AgBiS2 (space group R-3m) | r2SCAN+D4 | calculated Eg 0.77 eV; vs observed: AgBiS2 (phase not stated): optical gap 0.9 eV (reflectivity)